Calculations on the band of the symmetric C-H stretch of CH3 bonded to Si (3 modes per cell) at the reacting site after the step O-H* + SiMe3(NMe2) → O-SiMe3* + HNMe2 on O-capped TiN(111), 1 ML O at next-layer N sites, H on one O in three (in-plane cell area of 0.9 nm²) with r2SCAN+rVV10 (remark: such values missed their lab check in r2SCAN+rVV10; an idealized termination; the product may have lower forms) yield a harmonic wavenumber of the band's lowest mode of 3010 cm-1 and a harmonic wavenumber of the band's highest mode of 3018 cm-1.
With r2SCAN+rVV10, we obtain for a neutral N atom on As's site in clean GaAs(111)B-(2×2) surface (A = 1.66 nm² per surface cell) a mean length of the N atom's bonds to the host (in an adatom's place) of 1.91 Å, a mean length of the N atom's bonds to the host (in the top atomic layer (a site that bears an adatom)) of 2.06 Å, a mean length of the N atom's bonds to the host (in the top atomic layer (a threefold site)) of 1.90 Å, a mean length of the N atom's bonds to the host (in the third atomic layer) of 2.04 Å and a mean length of the N atom's bonds to the host (in the fifth atomic layer) of 2.06 Å.
Calculations on the etch step (*NH)2(*O)SiF + HF(g) + NH3(g) → (*NH)(*O)SiF2···*NH2 + NH3(g) (HF adding across the Si-N back bond, with NH3 as the proton's relay; NH in place of two of the site's O neighbours) on hydroxylated α-cristobalite SiO₂(101) with 4.9 single silanols per nm² (surface area of 1.63 nm² per cell) with r2SCAN+rVV10 yield a zero-point correction to the reaction energy (from the separated reactants to the separated products) of 0.16 eV.
Calculations on Zn on Al's site near the interface of amorphous Al2O3 on amorphous InGa3Zn2O8 (1.3 Å into the amorphous Al2O3 from interface 2, at a site bonded to 4 O, Fermi level at the VBM of amorphous InGa3Zn2O8, against hcp Zn and fcc Al) with HSE06 (remark: one site in one model; a charge may be bound only by the small cell; a hybrid's energy for a metal is a doubtful reference; not checked against measurements) yield a formation energy (charge 0) of 6.14 eV.
With PBEsol, we obtain for the band of the antisymmetric Si-C stretch of CH3 bonded to Si (mixed with the rock of CH3 bonded to Si; 2 modes per cell) at the reacting site after the step Si-H* + SiMe3(NMe2) → Si-SiMe3* + HNMe2 on (111) face of silicon with one hydrogen atom chemisorbed on each outermost atom (in-plane cell area of 1.2 nm²) (remark: not checked against measurements; the product may have lower forms; rough, from few k-points) an infrared intensity (per cell, summed over both in-plane directions) of 10 km/mol.
Calculations on a C atom (in C8H21N2Si; bonded to H, N and C, and to 2 W of the surface) of reacted SiH2(NEt2)2 (split into C8H21N2Si (on W) and H (on W)) on pristine W(110) (adsorption density 0.67 nm⁻²) with RPBE ΔSCF on r2SCAN+rVV10 geometries (remark: not checked against measurements; other products may be lower) yield a core-level C 1s binding-energy shift (relative to C bonded to 2 H, N and C in gaseous SiH2(NEt2)2, after adding the adsorbate-free surface's work function) of -0.90 eV.
Calculations on the reaction H2* + Cl* → HCl* + H* on Si-terminated TaSi2(10-12) precovered with 9.2 Cl per nm² (in-plane cell area 1.53 nm²) with RPBE//rev-vdW-DF2 (remark: the layer has a lower arrangement that the search missed; the surface itself rearranges; may include a further rebuilding of the surface; the layer is metastable) yield an energy of the transition state less that on the clean surface, both relative to the gas of 1.81 eV.
Calculations on an O atom (neighbours Zn at 1.83 Å (which has 4 O), Zn at 1.90 Å (4 O), In at 2.04 Å (5 O)) in amorphous In-Ga-Zn oxide (In:Ga:Zn = 1:1:2) (defect-free, quenched sample 6, 1 eV broadening, energy scale calibrated to ZnO's measured peak) with r2SCAN with half a core hole (remark: not checked against measurements; a learned potential made the glass) yield a peak cross-section of the O K-edge absorption (the only peak) of 1.29 Mb.
Calculations on the Sn_C–Cᵢ pair in cubic diamond (C) (charge -2, Cs symmetry, local vibrational mode: the 2nd highest of 6 found about its light atoms) with r2SCAN (remark: the defect has a further local mode, which wasn't calculated) yield an isotope shift of the harmonic wavenumber (¹³C in place of ¹²C at the defect's C) of -37.3 cm-1.
Calculations on a Si atom (bonded to 4 C at 1.88 to 1.91 Å; 3.7 Å from the defect's centre; 1.9 Å into the 4H-SiC from the interface) at interstitial H (charge -1; 5.5 Å into the 4H-SiC from the interface) in a stack of SiO₂/4H-SiC(11̄00) stack with HSE06 ΔSCF (remark: atoms' shifts narrowly missed their lab check; one small model of the interface; the frozen core made Si's shifts 12% too large in test molecules) yield a core-level Si 2p binding-energy shift (relative to the same atom without the defect) of -0.48 eV.
With r2SCAN, we obtain for In-site-doped InP (F-43m) with 6.1×10²⁰ B atoms per cm³ (3.12% of that sublattice) (ordered doping with neutral centers, lattice parameters constrained to undoped r2SCAN+rVV10 values, excluding spin-orbit coupling) (remark: not checked against measurements) a dopant scattering potential for electrons (rms matrix element times cell volume, between states 0.93 Å⁻¹ apart and 0.90 eV from the band edge) of 250 eV Å³.
With r2SCAN ΔSCF, we obtain for an In atom (neighbours O at 2.08, 2.08, 2.12, 2.16 and 2.23 Å; nearest metal Ga at 3.08 Å; 2.07 Å from the defect) at an O vacancy (charge +2; the missing O was bonded to 2 In and 1 Ga; nearest metals In at 2.1 Å, In at 2.4 Å, Ga at 2.8 Å, Ga at 3.1 Å and Zn at 3.3 Å) in amorphous InGaZnO_x (In/Ga/Zn molar ratio 2/3/1) (remark: not checked against measurements; a learned potential made the glass; includes a lasting rearrangement of the glass; without the cell's charged background, about 0.2 eV higher per unit of positive charge) a core-level In 3d binding-energy shift (relative to its element's mean in the defect-free film) of 0.18 eV.
Calculations on the Ca_Hf–S_O pair in monoclinic HfO₂ (charge +1, spin 1/2, on the O site with 3 Hf at a mean 2.08 Å, about C1 symmetry, nucleus: S with 1 O at 1.64 Å, 2 Hf at 2.50 to 2.60 Å and 1 Ca at 2.68 Å, part of the defect and with the most spin) with r2SCAN on HSE06 geometries (remark: this charge is never the stable one) yield a net spin on the atom (in its Voronoi cell) of 0.461 electrons.
Calculations on the reaction Si-OH + H2S → Si-SH + H2O of one molecule with one Si-OH bond in amorphous SiO2 with one OH group to six Si (modelled as Si36O75H6) (at one 1.62 Å bond picked as typical, with the attacked Si bonded to 4 O, and the leaving O to 1 H and 1 Si at an angle of 114° to the bond) with r2SCAN+rVV10 (remark: this method missed its lab check on reaction energies; the glass is a bond-switching model) yield a free energy of reaction (each gas at 1 bar, with the by-product removed to the gas, 25 °C) of 0.75 eV, a free energy of reaction (each gas at 1 bar, with the by-product removed to the gas, 400 °C) of 0.73 eV and a free energy of reaction (each gas at 1 bar, with the by-product removed to the gas, 900 °C) of 0.71 eV.
Calculations on the reaction Hf* + 4 F* + 3 SiI4(g) → HfFI3(g) + 3 SiFI3(g) at the added Hf atom (originally bonded to 6 F) on HfF4(100) with one added HfF4 unit (1.52 nm² cell) with rev-vdW-DF2//r2SCAN+rVV10 (remark: r2SCAN+rVV10 missed its lab check on which materials etch) yield an overall reaction energy per atom removed of 0.97 eV.
Calculations on SiH₂Cl(ads) on Si-terminated t-WSi₂(112) (W precoverage = 18.5 nm⁻²) (in-plane cell area 1.24 nm²) with rev-vdW-DF2 (remark: an adsorbed state may be short-lived; the layer is metastable) yield a net Bader charge on the adsorbate of -0.61 e, a work function change on adsorption of 0.02 eV and a highest harmonic wavenumber of the adsorbate of 2107 cm-1.
With r2SCAN-D4/SMD//B3LYP-D4, we obtain for the aqueous-phase hydrolysis of the Si-O linkage by water in the Si(OSiH₃)(OH)₂-OSiH₃ cluster representing SiO₂ (in neat water with 6 additional explicit waters, associative route) (remark: this method missed its lab check; in ωB97M-V/SMD it lies below a neighboring minimum, so is no barrier from that side) a Gibbs energy of the first transition state relative to the separated reactants (Si-O forms and H transfer, 25 °C) of 58.4 kJ/mol and a Gibbs energy of the third transition state relative to the separated reactants (Si-O breaks, 25 °C) of 66.5 kJ/mol.
Calculations on the etch step *GaF2 + HF(g) → *GaF2-F + H (on 1 P), where F is shared with Ga (HF splitting its H-F bond; once the site has reacted with 2 HF) on clean GaP(110) (surface area of 1.25 nm² per cell) with r2SCAN+rVV10 (remark: not checked against measurements) yield an adsorption energy before reaction (negative if bound) of -0.86 eV and a reaction energy (from the separated reactants to the product) of -0.97 eV.
Calculations on the polar Pca2₁ phase of Hf₀.₅Zr₀.₅O₂ with 6.25 cat.% Mg and compensating vacancies on 3.12% of O sites (lattice-matched to the polar phase's (001) plane under +2% biaxial strain, own minimum-energy orientation, cation disorder from a single Hf₁₅Zr₁₅Mg₂O₆₂ SQS) with PBEsol (remark: not checked against measurements) yield a shortest edge of the pseudocubic cell of 4.980 Å, a middle edge of the pseudocubic cell of 5.141 Å and a longest edge of the pseudocubic cell of 5.318 Å.
Calculations on HfO₂ (Pbcn, SG 60) with titanium at 12.5% of cation sites (lattice-matched to the polar phase's (001) plane under -2% biaxial strain, own minimum-energy orientation, cation disorder from a single Hf₂₈Ti₄O₆₄ SQS) with r2SCAN (remark: not checked against measurements) yield a shortest edge of the pseudocubic cell of 4.890 Å, a middle edge of the pseudocubic cell of 5.134 Å and a longest edge of the pseudocubic cell of 5.703 Å.
Calculations on Ge on Zr's site next to interstitial O in monoclinic ZrO2 (P21/c) (charge +2, at a 3-fold site of O, C1 symmetry, atom: the defect's O with the longer distance to its nearest O, with 1 O and 3 Zr as neighbours) with r2SCAN yield a single-atom (Einstein) wavenumber (stiffest axis, with all other atoms held) of 624 cm-1, a single-atom (Einstein) wavenumber (middle axis, with all other atoms held) of 462 cm-1 and a single-atom (Einstein) wavenumber (softest axis, with all other atoms held) of 293 cm-1.
Calculations on a coherent, periodic (001) multilayer of perovskite-phase BaTiO₃ and CaTiO₃ (1 and 1 cation planes in turn, stress-free, space group Aem2, pseudocubic axes a ≤ b) with LDA (remark: the same calculation in r2SCAN+rVV10 missed its lab check; the cell is polar, so this may be a frozen ferroelectric's response) yield a soft-mode frequency along a of 123 cm-1, a soft-mode frequency along b of 158 cm-1, a soft-mode frequency along c of 35 cm-1, a soft-mode share of the ionic permittivity along a of 0.14, a soft-mode share of the ionic permittivity along b of 0.14 and a soft-mode share of the ionic permittivity along c of 0.45.
Calculations on the reaction MoCp2Cl2* + Si* → MoCp2Cl* + SiCl* on Mo(110) precovered with 11.4 Si per nm² (in-plane cell area 1.75 nm²) with optB88-vdW//rev-vdW-DF2 (remark: the same calculation in rev-vdW-DF2 missed its lab check on clean surfaces' barriers; the surface itself rearranges) yield an activation barrier from the separately adsorbed reactants of 0.73 eV.
With ωB97M-V//r2SCAN+rVV10, we obtain for the reaction O-H* + O-Ta(NtBu)(NEt2)2* → (O)2Ta(NtBu)(NEt2)* + HNEt2 (later ligand exchange; following O-H* + Ta(NtBu)(NEt2)3 → O-Ta(NtBu)(NEt2)2* + HNEt2; the grafted Ta is bonded to one O and one OH of the surface) on hydroxylated (0001) surface of hexagonal La₂O₃ with 10.0 OH groups per nm² (A = 1.20 nm² per surface cell) (remark: not checked against measurements; may be largely strain; other bonds change too) a reaction energy (to the separated products) of 1.38 eV, a reaction energy (to the adsorbed products, before desorption) of 0.18 eV and a desorption energy of the gaseous product of 1.21 eV.
Calculations on a Ga atom (with a share of the trapped electrons; neighbours O at 1.90, 1.98 and 1.98 Å; nearest metal Zn at 2.42 Å; 1.75 Å from the defect) at an O vacancy with one H 2.2 Å away (charge -1; as H on metal; the missing O was bonded to 1 In, 1 Ga and 2 Zn; the metals nearest to the vacant site are Ga at 1.7 Å, Zn at 1.8 Å, Zn at 2.3 Å, In at 2.4 Å and Zn at 2.9 Å) in a-InGaZnO₄ (cooling rate 3 K/ps) with HSE06 on r2SCAN geometries (remark: such values missed their lab check; a learned potential made the glass; metals trap two of the electrons, and in HSE06 such forms are almost never as stable as charge +1) yield a quadrupole coupling C_Q of ⁷¹Ga of -34.2 MHz and a field-gradient asymmetry η of 0.85.
With HSE06, we obtain for the Sr_Hf–Y_Hf pair in HfZrO₄ (No. 7) (polar orthorhombic phase, Hf and Zr in alternate (001) planes, charge 0, spin 1/2, about C1 symmetry, nucleus: O with 2 Zr at 2.07 to 2.26 Å, 1 Hf at 2.15 Å and 1 O at 2.30 Å, 2.3 Å from the atom with the most spin) (remark: a lower, rearranged state exists) a principal ¹⁷O hyperfine value (smallest in size) of -2.28 MHz, a principal ¹⁷O hyperfine value (middle in size) of -3.14 MHz, a principal ¹⁷O hyperfine value (largest in size) of -129 MHz and a core-polarization part of the isotropic ¹⁷O hyperfine coupling of 36.0 MHz.
Calculations on Ga diffusion along the Σ7 (21-30)[0001] symmetric tilt grain boundary in hcp Ru with r2SCAN (remark: this method missed its lab check; may depend on the cell's width) yield a migration barrier of the pair of substitutional Ga and a vacancy on Ru sites (along [0001]) of 1.94 eV, a migration barrier of the Ga interstitial or interstitialcy (along [0001]) of 1.05 eV and a migration barrier of the Ga interstitial or interstitialcy (along [4-510]) of 3.31 eV.
With DLPNO-CCSD(T)/CBS//B3LYP-D4 plus ωB97M-V/SMD solvation, we obtain for breaking of the Si–O bond in the SiO₂ model compound Si(OSiH₃)(OH)₂-OH by HF combined with HCl under aqueous conditions (cluster + 3 explicit waters, 1 mol dm⁻³ etchant as a preassociated complex, alternative path no. 2, associative) (remark: this method missed its lab check) a Gibbs energy barrier at 25 °C (largest rise from the reactants or any minimum reached first) of 62.8 kJ/mol.
With r2SCAN+rVV10, we obtain for a coherent, periodic (111) multilayer of perovskite-phase BaTiO₃ and BaZrO₃ (3 and 1 cation planes in turn, stress-free, space group Cm, pseudocubic axes a ≤ b ≤ c) (remark: this method missed its lab check; functionals give different space groups; the cell is polar, so this may be a frozen ferroelectric's response) a soft-mode frequency along a of 96 cm-1, a soft-mode frequency along b of 96 cm-1, a soft-mode frequency along c of 158 cm-1, a soft-mode share of the ionic permittivity along a of 0.15, a soft-mode share of the ionic permittivity along b of 0.15 and a soft-mode share of the ionic permittivity along c of 0.23.
Calculations on C on As's site next to O on As's site in zinc-blende AlAs (F-43m) (charge 0, Cs symmetry, local vibrational mode: the 3rd highest of 12 found about its light atoms, mainly a stretch of Al-C) with RPBE at r2SCAN's lattice (remark: further local modes may be missing) yield a harmonic wavenumber (64-site cell, one k-point) of 578 cm-1.
With PBEsol on r2SCAN geometries, we obtain for hafnium diffusing by the vacancy mechanism in IrO₂ (No. 136) (Ir-substitutional, in a pair with V_Ir, rich limits at Δμ_i = 0 or zero vacancy formation energy, whichever is reached first, without other compounds) (remark: the same calculation in r2SCAN missed its lab check; a structure wasn't relaxed in its final electronic state; diffusion in real samples may be far faster) an activation energy of diffusion with equilibrium vacancies (Ir-rich) of 7.64 eV and an activation energy of diffusion with equilibrium vacancies (O-rich) of 4.98 eV.
With r2SCAN on r2SCAN+rVV10 geometries, we obtain for an F atom (in F5Mo; bonded to Mo, and to Sn of the surface) of reacted MoF6 (split into F5Mo (on O and Sn) and F (on Sn)) on clean (110) face of SnO₂ in the rutile structure (adsorption density 0.78 nm⁻²) (remark: other products may be lower) a Bader charge of F (ground state) of -0.71 e.